First-principles data

## WReS3Se, sheet
GGA-PBE results
lattice parameter a: 3.184 angstrom
b lattice parameter: 5.557 angstrom
average nearest-neighbor distance: 2.421 angstrom
thickness excluding van der Waals radii: 3.433 angstrom
shortest Se nearest-neighbour distance: 2.517 angstrom
longest Se bond length in the first coordination shell: 2.548 angstrom

## Ga3AlP3Sb (P3m1)
WC results
mean atomic volume: 22 Å³/atom

## BaSrHf2O6 (Amm2)
PBE0 results
computed VBM–CBM gap: 6.0 eV

## intermetallic IrCo2 (C2/c), -0.75% isotropic strain within the (001) plane
MACE-MPA-0 (machine-learned potential) results
mean atomic volume: 12 Å³/atom

## SnBi2Se2Te2, 2D sheet
rVV10 results
remark: doubtful
E_vac − E_VBM: 4.8 eV

## SnGeSi10 (Cm), -3% isotropic strain within the (100) plane
HSE06@PBE results
computed VBM–CBM gap: 0.8 eV

## ordered Ge0.75Si0.25 (P-4m2), -3% biaxial strain in (100), no Poisson relaxation
r²SCAN results
remark: without LO-TO splitting
highest-frequency Γ mode without LO–TO splitting: 431 1/cm

## Hf2ZrTiO8 (Pm)
GGA-PBEsol results
remark: doubtful
harmonic mean of the directional hole effective masses: 1.463 m₀

## InGa2As3 (indium gallium arsenide) (I-4m2), +2.4% isotropic strain within the (001) plane
GGA-PBEsol results
remark: without LO-TO splitting
highest-frequency Γ mode without LO–TO splitting: 243 1/cm

## Hf3NbO8 (hafnium niobium oxide) (I-42m)
GGA-PBE results
formation energy from the elements: -3.2 eV atom⁻¹

## CrWN2 (chromium tungsten nitride) (P-3m1), uniaxially strained by -2% along [0001]
GGA-PBEsol results
remark: doubtful
mean atomic volume: 9 Å³/atom

## cubic CsSnI3 (Pm-3m), -2.4% biaxial strain in (111), no Poisson relaxation
GGA-PBE results
remark: doubtful
strain-induced change in total energy: 6.680 meV/atom

## calcite-type ScBO3, sheared by +2.4% between the [0001] and [1-100] axes
GGA-PBEsol results
remark: doubtful
harmonic mean of the directional hole effective masses: 1.649 m₀

## Si3GeO8 (C2)
MACE-MPA-0+D3(BJ) (machine-learned potential) results
mean atomic volume: 14 Å³/atom

## SrBaZr2O6 (strontium barium zirconium oxide) (Amm2)
PET-OMat-S (machine-learned potential) results
mean atomic volume: 15 Å³/atom

## KLaSn2O6 (potassium lanthanum tin oxide) (Fm-3m)
r²SCAN results
formation energy from the elements: -2.3 eV atom⁻¹

## Na2Se (sodium selenide) (P63/mmc), 0.5 GPa
GW (G0W0 from PBE) results
computed Eg^dir: 2.363 eV

## ordered HfSi0.5Ge0.5 (Pmmm)
vdW-DF-cx results
mean atomic volume: 18 Å³/atom

## Ruddlesden-Popper Sr2SnO4 (I4/mmm), -0.75% biaxial strain in the (001) plane
GGA-PBE results
mean atomic volume: 15 Å³/atom

## ordered Mg0.5Cd0.5Cl2, 2D sheet
GGA-PBE results
lowest zone-center optical phonon frequency (negative if imaginary): 68.71 1/cm

## intermetallic MgY4ScOs2 (R-3m)
GGA-PBE results
near-Fermi-level density of states (DOS, window half-width ≈ 0.2 eV): 0.839 states/eV per atom

## VMoN2 (vanadium molybdenum nitride) (R-3m)
GGA-PBE results
remark: doubtful: it includes the strain energy of another functional's geometry
formation energy from the elements: -0.5 eV atom⁻¹

## ordered Ge0.25Si0.75 (P-4m2), -3% isotropic strain within the (001) plane
PET-OMat-S (machine-learned potential) results
strain-induced change in total energy: 18.99 meV/atom
mean biaxial stress (tension positive): -4.928 GPa

## WMoSe2Te2 (P3m1)
PBE+D3(BJ) results
computed VBM–CBM gap: 0.4 eV

## ordered In0.5Al0.5Sb (P3m1)
GGA-PBE results
modulus of rigidity (Hill average): 23.39 GPa
aggregate Young's modulus Y (VRH): 59.05 GPa
second-order elastic constant C11: 75.28 GPa
second-order elastic constant C12: 27.95 GPa
second-order elastic constant C13: 19.54 GPa

## Sb2SeTe2, 2D sheet
PET-OMat-S (machine-learned potential) results
formation energy from the elements: -0.2 eV atom⁻¹

## NbReS4 (niobium rhenium sulfide) (P-6m2), 6 GPa
optB88-vdW results
mean atomic volume: 17 Å³/atom

## KLuAg8Sb4 (C2/m)
PET-OMAD-S (machine-learned potential) results
formation energy from the elements: -0.2 eV atom⁻¹

## Rh2S3 (rhodium sulfide) (R-3c)
GGA-PBE results
remark: without LO-TO splitting
highest-frequency Γ mode without LO–TO splitting: 409 1/cm

## Hf2TaNbN4 (hafnium tantalum niobium nitride) (P-6m2), P-6m2 configuration, 40% heteroatomic pairs
r²SCAN results
mean atomic volume: 11 Å³/atom

## Ge4SSeTe2 (P2/m)
PET-OMat-S (machine-learned potential) results
remark: without LO-TO splitting
highest-frequency Γ mode without LO–TO splitting: 172 1/cm

## FeMoAs2 (iron molybdenum arsenide) (Pmn21), -1.5% isotropic strain within the (100) plane
PET-OMat-S (machine-learned potential) results
mean atomic volume: 15 Å³/atom